First-principles data

crystal & symmetry & case & functional & remark & formation energy [eV/atom] \\
\hline
trigonal HfZrS$_{2}$TeSe & P3m1 & 4 + 4 superlattice & DFT-PBEsol & doubtful: it includes the strain energy of another functional's geometry & -1.35 \\
tetragonal Ti$_{2}$CuRuNi$_{2}$Al$_{2}$ & P4mm & 2 + 2 superlattice & PET-OMat-S (machine-learned potential) & - & -0.50 \\